Calculated properties

PBEsol ΔSCF on r²SCAN+rVV10 geometries gives a surface Ru atom (bonded to H, 6 Al and 4 Ru; level with the adsorbate-free surface's top heavy atom; one of 4 alike) beside reacted Si2H6 (split into 2 × SiH (on Ru) and 4 × H (on Ru)) on bare RuAl(110) (coverage 1.00 per nm²) (remark: its lab check passed, but had no case like this; other products may be lower) a XPS chemical shift of Ru 3d5/2 from the substrate component of -0.04 eV.